SiH3N(CH3)2* → N(CH3)2* + SiH3* on Si-terminated Mo3Si(110) with 8.9 preadsorbed Si atoms/nm², supercell area of 1.35 nm² | rev-vdW-DF2 (remark: this method missed its lab check on clean surfaces' barriers; it binds differently on the clean surface) | ΔE_TS relative to the clean surface (gas-phase reference for both): -0.04 eV
platinum dialuminide [#225], I at a vacancy trap on the Al sublattice | r²SCAN (remark: not checked against measurements; the lowest interstitial has a host atom off its site, which may take a high barrier to reach; in the undisturbed crystal it would dissolve less, bind to vacancies much more strongly and perhaps move faster) | log₁₀(N_vac/N_host) for a trapped I fraction of 0.5 at T = 100 °C: -20.8 | log₁₀(N_vac/N_host) for a trapped I fraction of 0.5 at T = 400 °C: -11.2 | log₁₀(N_vac/N_host) for a trapped I fraction of 0.5 at T = 800 °C: -6.8
HCOOH* → COOH* + H* on Ir(111) precovered with 7.8 CO/nm², supercell area of 1.03 nm² | RPBE//rev-vdW-DF2 (remark: the layer rearranges into a higher form than its reference, and a lower one may exist; any barrier to entering the layer is left out; the saddle is mainly another motion than the bond's breaking) | saddle-point energy with respect to the gaseous reactant: 1.54 eV
amorphous InGaZnO4 slab bearing 6.9 OH per square nanometer of surface, band of the Mo-O stretch of O bonded to Mo (the lower in wavenumber of 2 such; one mode per cell) at the reacting site after the step O-H* + O-MoO2Cl* → (O)2MoO2* + HCl (earlier: MoO2Cl2 binds at O-H and loses Cl as HCl), 1.2 nm² surface cell | r2SCAN+rVV10 (remark: one small patch, and a learned potential made the glass; the product may have lower forms) | average length of the stretching bonds: 1.731 Å | bond-parallel Cartesian force constant k_∥ between the two bonded atoms: 40.7 eV/Å²
bixbyite In2O3 [Ia-3], Sn on In's site next to a vacancy of In, in its lowest form at each charge | r²SCAN (remark: not checked against measurements) | lowest eigenvalue of the elastic dipole tensor in charge state -2, with the Fermi level at the VBM (positive for lattice expansion): 0.0 eV | middle principal elastic dipole moment at charge -2, Fermi level at VBM (sign convention: positive expands the crystal): 1.9 eV | maximum principal elastic dipole, charge -2, E_F − E_VBM = 0 (positive for expansion): 7.5 eV
single niobium adatom on a bare AlN(10-10) surface | transition-state theory on HSE06//r2SCAN+rVV10 with r2SCAN+rVV10's prefactor (remark: the same calculation in r2SCAN+rVV10 missed its lab check on barriers; assumes that the spin changes freely along the path; functionals disagree on its spin) | hopping rate per path in the second easiest direction at 25 °C: 2.7e-24 s⁻¹ | hopping rate per path in the second easiest direction at 100 °C: 6.6e-17 s⁻¹ | hopping rate per path in the second easiest direction at 250 °C: 1.8e-08 s⁻¹ | hopping rate per path in the second easiest direction at 400 °C: 0.00084 s⁻¹
reaction of the F⁻ anion with the silicon nitride model compound Si(NH2)3-NH2 to break the Si–N bond under aqueous conditions, 1 M etchant, 2 more waters treated explicitly, associative channel | ωB97M-V/SMD//B3LYP-D4 (remark: this method missed its lab check; the change with temperature is unreliable; ωB97M-V's Si-N barriers are far below those from measured etch rates) | free energy of activation ΔG_act (80 °C, max. rise from reactants or any prior minimum): 75.6 kJ/mol | log10(k_Eyring/s⁻¹) per bond at 80 °C with 1 mol/L etchant: 1.7
osmium [#194], F interstitial migration, at the highest-energy transition state for diffusion along [001], F coordinated by 6 Os | r²SCAN | lower vibrational energy ħω of F perpendicular to the migration path (host atoms fixed): 43 meV | ħω of F (stiffer of two modes perpendicular to the path, fixed host): 43 meV